Calculated properties

Calculations on RbIO3 (space group R3m) with r2SCAN+rVV10 yield a min ω_opt(Γ) of 88 cm⁻¹, a highest phonon frequency at Γ with the non-analytical term correction of 804 cm⁻¹ and an average frequency of the IR-active modes of 113 cm⁻¹.

With HSE06, on the structure from r2SCAN+rVV10, of the electrons alone, at long wavelengths, we obtain for LiYF4 (space group I41/a) a refractive index n (HSE06) of 1.477 and a Δn (HSE06) of 0.027. In experiments on it, the refractive index is 1.448 (at 1053 nm).

Calculations on Zr3As2S (space group R-3m) with r2SCAN yield a r2SCAN resistivity of a square wire of width 8 nm at room temperature of 66.0 micro-ohm cm.

Calculations on ordered In2Ge0.5Si0.5S2 (space group P21/m) with r2SCAN yield a CBM effective mass of 0.25 m_e.

Calculations on SrMg2As2 (space group I4/mmm) with r2SCAN yield a magnetization M of 0.00 μ_B/atom.

With r2SCAN, we obtain for NbS2 (space group R3m) a mass density of 4.27 g cm⁻³, a formation energy ΔEcp relative to the most competing phases of 20 meV atom⁻¹, an E_coh of 5.31 eV per atom and a density of states at the Fermi energy of 0.64 per eV per atom. In the lab, NbS2 (phase not stated) shows a cohesive energy of 5.68 eV per atom. In the lab, NbS2 (rhombohedral, R3m) shows a density of 4.4 g/cm³ (298 K).

With r2SCAN, harmonic, we obtain for perovskite CaNiH3 (at: R) a lowest zone-centre optical mode frequency calculated with r2SCAN (negative if imaginary) of 197 cm⁻¹, a r2SCAN frequency of the highest-lying Γ phonon before the LO-TO correction of 1179 cm⁻¹, a lowest r2SCAN vibrational frequency among modes that double the unit cell (negative for an imaginary mode) of 136 cm⁻¹, a most negative vibrational frequency with the r2SCAN meta-GGA (0 if all frequencies are real) of 0 cm⁻¹, an ω_max (r2SCAN) of 1271 cm⁻¹ and an average phonon frequency (r2SCAN) of 649 cm⁻¹.

With r2SCAN, we obtain for SnF2 (space group Fm-3m) a calculated band gap of 3.61 eV.

With r2SCAN, we obtain for LaPt3Si (space group P4mm) a V/N of 18.8 Å³ per atom.

With r2SCAN, we obtain for Cu2SeS (space group P3m1) a magnetization M of 0.00 μ_B/atom.

Calculations on Ca2AuPb (space group P4/mmm) with r2SCAN yield a room-temperature resistivity of 15.3 micro-ohm cm.

With r2SCAN, we obtain for La2O2(C4O4) (space group C2/m) a mass density of 4.34 g cm⁻³, a formation energy ΔEcp relative to the most competing phases of 306 meV atom⁻¹ and an E_coh of 6.55 eV per atom.